DFT results

DFT (PBEsol) predicts that tetragonal Zn8Pt in I4/mmm (remark: without LO-TO splitting) has a maximum zone-center phonon frequency (no LO-TO splitting) of 192 cm-1. MACE-MPA-0 (machine-learned potential) predicts that Y6ScGaN8 in P2/m (remark: without LO-TO splitting) has a maximum zone-center phonon frequency (no LO-TO splitting) of 568 cm-1. PET-OMat-S (machine-learned potential) predicts that rhombohedral Pb2ZnFeO6 in R3 (remark: without LO-TO splitting) has a maximum zone-center phonon frequency (no LO-TO splitting) of 471 cm-1. PET-OMat-S (machine-learned potential) predicts that orthorhombic Sn3Al3Rh4Ir2 in Pmmm (remark: without LO-TO splitting) has a maximum zone-center phonon frequency (no LO-TO splitting) of 325 cm-1. rVV10 gives triclinic C4H12F4O2Se2Sn2 in P-1 (remark: without LO-TO splitting) a maximum zone-center phonon frequency (no LO-TO splitting) of 3082 cm-1. PET-OMat-S (machine-learned potential) gives tetragonal Pt3SrB in P4mm (remark: without LO-TO splitting) a maximum zone-center phonon frequency (no LO-TO splitting) of 548 cm-1. DFT (PBEsol) gives cubic Pd6Cd2B in Fm-3m (remark: without LO-TO splitting) a maximum zone-center phonon frequency (no LO-TO splitting) of 568 cm-1. SevenNet-l3i5 (machine-learned potential) gives trigonal NiCo2O3 in P-3m1 (remark: not the ground state; doubtful: it relaxed to a cell whose proportions differ from the given one's by over 8%; without LO-TO splitting) a maximum zone-center phonon frequency (no LO-TO splitting) of 399 cm-1. DFT (PBEsol) gives tetragonal Pb4As2O in I4mm (remark: without LO-TO splitting) a maximum zone-center phonon frequency (no LO-TO splitting) of 297 cm-1. HSE06 hybrid DFT predicts that orthorhombic AlHf2 in Cmcm (remark: without LO-TO splitting) has a maximum zone-center phonon frequency (no LO-TO splitting) of 280 cm-1. PET-OMat-S (machine-learned potential) predicts that cubic Pd2Sc in Fd-3m (remark: without LO-TO splitting) has a maximum zone-center phonon frequency (no LO-TO splitting) of 295 cm-1. DFT (PBEsol) gives orthorhombic Sn3Ag2Ni2 in Amm2 (remark: without LO-TO splitting) a maximum zone-center phonon frequency (no LO-TO splitting) of 208 cm-1. PET-OMAD-S (machine-learned potential) gives trigonal Bi3Ga3Au4 in P3m1 (remark: without LO-TO splitting) a maximum zone-center phonon frequency (no LO-TO splitting) of 166 cm-1. MACE-MPA-0 (machine-learned potential) predicts that Nb4CoPt3Al4 in Pm (remark: without LO-TO splitting) has a maximum zone-center phonon frequency (no LO-TO splitting) of 388 cm-1. PET-OMat-S (machine-learned potential) gives monoclinic Sc2La8Sb2SeS3 in C2/m (remark: without LO-TO splitting) a maximum zone-center phonon frequency (no LO-TO splitting) of 258 cm-1. MACE-MPA-0 (machine-learned potential) predicts that Ta2Pt2SiGe in Pm (remark: without LO-TO splitting) has a maximum zone-center phonon frequency (no LO-TO splitting) of 331 cm-1. PET-MAD-S 1.6 (machine-learned potential) gives Ag2HgZrS2Te2 in C2 (remark: without LO-TO splitting) a maximum zone-center phonon frequency (no LO-TO splitting) of 357 cm-1. EAM (force field) gives cubic PbAu2 in Fd-3m ((001) plane strained biaxially by -1.5%, remaining dimensions unchanged) (remark: without LO-TO splitting) a maximum zone-center phonon frequency (no LO-TO splitting) of 141 cm-1. DFT (PBEsol) gives Ti5FeZn4 in P4/mmm (remark: without LO-TO splitting) a maximum zone-center phonon frequency (no LO-TO splitting) of 296 cm-1. PET-OMat-S (machine-learned potential) gives cubic Cu7Rh in Fm-3m (remark: without LO-TO splitting) a maximum zone-center phonon frequency (no LO-TO splitting) of 265 cm-1. DFT (PBEsol) gives monoclinic K6H2ClF3 in Cm (remark: without LO-TO splitting) a maximum zone-center phonon frequency (no LO-TO splitting) of 712 cm-1. MACE-MPA-0 (machine-learned potential) predicts that orthorhombic SnNi4Si3 in Cmm2 (remark: doubtful: it relaxed to a cell whose proportions differ from the given one's by over 8%; without LO-TO splitting) has a maximum zone-center phonon frequency (no LO-TO splitting) of 311 cm-1. DFT (PBEsol) gives tetragonal Na2BeGeO4 in I-4 (remark: without LO-TO splitting) a maximum zone-center phonon frequency (no LO-TO splitting) of 774 cm-1. rVV10 predicts that C18H10F2N2O4 in P21/c (at 2 GPa) (remark: without LO-TO splitting) has a maximum zone-center phonon frequency (no LO-TO splitting) of 3185 cm-1. MACE-MPA-0 (machine-learned potential) gives tetragonal Cd5TaSc4 in P4/mmm (remark: without LO-TO splitting) a maximum zone-center phonon frequency (no LO-TO splitting) of 175 cm-1. MACE-MPA-0 (machine-learned potential) gives hexagonal Ga2Al3MnY3 in P-62m (remark: without LO-TO splitting) a maximum zone-center phonon frequency (no LO-TO splitting) of 273 cm-1. PET-OMat-S (machine-learned potential) predicts that ErNiAs in F-43m (remark: without LO-TO splitting) has a maximum zone-center phonon frequency (no LO-TO splitting) of 190 cm-1. DFT (PBEsol) gives rhombohedral ZnCd4STe4 in R3m (remark: without LO-TO splitting) a maximum zone-center phonon frequency (no LO-TO splitting) of 268 cm-1. PET-OMat-S (machine-learned potential) predicts that TaMo2 in Fd-3m (remark: without LO-TO splitting) has a maximum zone-center phonon frequency (no LO-TO splitting) of 357 cm-1. EAM (force field) predicts that rhombohedral PtCo2Fe5 in R3m (remark: without LO-TO splitting) has a maximum zone-center phonon frequency (no LO-TO splitting) of 293 cm-1. PET-OMat-S (machine-learned potential) predicts that orthorhombic CoRu5W2 in Amm2 (remark: without LO-TO splitting) has a maximum zone-center phonon frequency (no LO-TO splitting) of 253 cm-1. WC predicts that Ca2AuP in R3m (remark: without LO-TO splitting) has a maximum zone-center phonon frequency (no LO-TO splitting) of 271 cm-1.